When an In atom (bonded to 5 O at 2.08 to 2.17 Å) in low-density amorphous InGaZnO4 (5.24 g/cm³) (defect-free, quenched sample 1) is calculated with r2SCAN with semicore states (remark: such values missed their lab check, which had only other elements; a learned potential made the glass), the ¹¹⁵In quadrupolar coupling constant C_Q is -224 MHz.